| Formula | Symmetry | System | Theory | Result |
|---|---|---|---|---|
| Sn$_{3}$Ge$_{12}$Pb | P3m1, no. 156 | uniaxially strained by +1% along [11-20], zero transverse strain | PET-OMat-S (machine-learned potential) | E(ε) − E(0) 0.647 meV atom⁻¹; uniaxial stress (+ tensile, − compressive) 0.795 GPa |
| YZnSn$_{2}$ | P4/nmm, no. 129 | under uniaxial strain of +3.6% in the [100] direction | PET-MAD-S 1.6 (machine-learned potential) | E(ε) − E(0) 7.539 meV atom⁻¹; uniaxial stress (+ tensile, − compressive) 2.946 GPa |
| Cu$_{2}$CdSnTe$_{4}$ | I-42m, no. 121 | +2.4% biaxial strain in (110), no Poisson relaxation | r2SCAN | E(ε) − E(0) 11.33 meV atom⁻¹; mean in-plane stress (negative in compression) 2.408 GPa |
| CaMgGe | P-62m, no. 189 | under uniaxial strain of +2.4% in the [0001] direction | PBEsol | E(ε) − E(0) 3.501 meV atom⁻¹; uniaxial stress (+ tensile, − compressive) 2.034 GPa |